{"formula": "Cr2FeO6Sc", "sg": "R3, no. 146", "xc": "DFT-HSE06", "remark": "not the ground state", "calculated E_gap [eV]": 3.10}
{"formula": "Al6Si5", "sg": "R-3c, no. 167", "xc": "DFT-r2SCAN", "calculated E_gap [eV]": 0.77}
{"formula": "chalcopyrite AuInS2", "case": "at the lattice parameters of AgInS2", "xc": "DFT-r2SCAN", "calculated E_gap [eV]": 0.00}
{"formula": "Pb2MgSn2S5", "sg": "R-3m", "xc": "TPSS", "calculated E_gap [eV]": 0.00}
{"formula": "Al4Ga2InSb10Sc3", "sg": "C2, no. 5", "xc": "DFT-HSE06", "calculated E_gap [eV]": 1.13}
{"formula": "Co2FeRh", "sg": "I4/mmm, no. 139", "xc": "PBEsol+DMFT", "calculated E_gap [eV]": 0.00}
{"formula": "HfO16Ti7", "sg": "P1, no. 1", "case": "+2% [001] uniaxial strain", "xc": "HSEsol", "calculated E_gap [eV]": 3.88}
{"formula": "C10H6Br2AgI4N2", "sg": "P-1", "case": "at 2 GPa", "xc": "HSE06+D3(BJ)", "calculated E_gap [eV]": 0.00}
{"formula": "Ti2Co5NiAl4", "sg": "I4/mmm", "case": "+1.5% uniaxial strain along [001], other dimensions held", "xc": "DFT-HSE06", "calculated E_gap [eV]": 0.00}
{"formula": "murdochite-type Mg6MnO8", "case": "-1% [001] uniaxial strain", "xc": "DFT-HSE06", "calculated E_gap [eV]": 4.17}
{"formula": "C3HClTe3", "sg": "P21/c, no. 14", "case": "at p = 6 GPa", "xc": "r2SCAN+D3(BJ)", "calculated E_gap [eV]": 0.60}
{"formula": "As3Ga2In3Sb2", "sg": "I-4m2, no. 119", "case": "-2.4% uniaxial deformation along [100], cell otherwise fixed", "xc": "sX-LDA", "calculated E_gap [eV]": 0.00}
{"formula": "H2Ca2O3", "sg": "P-3m1", "xc": "DFT-HSE06", "calculated E_gap [eV]": 5.66}
{"formula": "CrGaSe3", "sg": "P21/m", "case": "spins alternating (010) planes", "xc": "DFT-HSE06", "calculated E_gap [eV]": 1.62}
{"formula": "CoNi4Pt3", "sg": "Imm2, no. 44", "case": "-1% equibiaxial strain in (100)", "xc": "DFT-HSE06", "calculated E_gap [eV]": 0.00}
{"formula": "MnFe5Ni", "sg": "R3m", "xc": "PBEsol+DMFT", "calculated E_gap [eV]": 0.00}
{"formula": "C5TiV4", "sg": "R-3m, no. 166", "case": "(0001) biaxial strain, ε_∥ = +2%, ε_⊥ = 0", "xc": "DFT-PBEsol", "calculated E_gap [eV]": 0.00}
{"formula": "Mg4ZrAg5", "sg": "P4/mmm", "case": "+0.5% biaxial strain in the (110) plane", "xc": "DFT-PBEsol", "calculated E_gap [eV]": 0.00}
{"formula": "Nb3S4Se4Ti", "sg": "P3m1, no. 156", "case": "at p = 1.5 GPa", "xc": "PBEsol+DMFT", "calculated E_gap [eV]": 0.00}
{"formula": "Be3HgS4", "sg": "P-43m", "xc": "WC", "calculated E_gap [eV]": 2.29}
{"formula": "cubic BaTiO3", "sg": "Pm-3m", "case": "-0.8% biaxial strain in the (001) plane", "xc": "DFT-HSE06", "calculated E_gap [eV]": 3.18, "experiment": "unstrained BaTiO3 (Pm-3m): band gap 3.41 eV (thermal gap from high-temperature equilibrium conductivity (above 600 C), conductivity minimum vs PO2)"}
{"formula": "Al3As3BSb", "sg": "P3m1, no. 156", "xc": "DFT-PBEsol", "calculated E_gap [eV]": 0.00}
{"formula": "STi", "sg": "P-6m2, no. 187", "case": "(11-20) biaxial strain, ε_∥ = +2.4%, ε_⊥ = 0", "xc": "DFT-HSE06", "calculated E_gap [eV]": 0.00}
{"formula": "Ge3NiPdRu2Si", "sg": "P1, no. 1", "case": "ordered, space group P1, 50% unlike pairs", "xc": "DFT-HSE06", "calculated E_gap [eV]": 0.00}
{"formula": "CuIrTi6", "sg": "I4/mmm, no. 139", "xc": "DFT (LDA)", "calculated E_gap [eV]": 0.00}
{"formula": "Ca3MnNiO6", "sg": "R-3c, no. 167", "case": "-1.2% equibiaxial strain in (11-20)", "xc": "DFT-HSE06", "remark": "not the ground state", "calculated E_gap [eV]": 4.06}
{"formula": "K2O6RuTa", "sg": "Fm-3m, no. 225", "xc": "DFT-HSE06", "remark": "not the ground state; doubtful", "calculated E_gap [eV]": 1.05}
{"formula": "CsHgN3O6", "sg": "R3", "case": "-4.5% biaxial strain in the (0001) plane", "xc": "DFT-HSE06", "remark": "doubtful: two programs disagree under PBEsol", "calculated E_gap [eV]": 2.71}
{"formula": "AgC2Cs", "sg": "P42/mmc, no. 131", "xc": "evGW0@r2SCAN", "calculated E_gap [eV]": 4.46}
{"formula": "Ag3Co", "sg": "Pm-3m, no. 221", "xc": "DFT-HSE06", "calculated E_gap [eV]": 0.00}
{"formula": "AsCdP", "sg": "C2, no. 5", "xc": "r2SCANh", "calculated E_gap [eV]": 1.35}
{"formula": "Mg2LaTaO6", "sg": "R-3", "xc": "DFT-HSE06", "calculated E_gap [eV]": 5.92}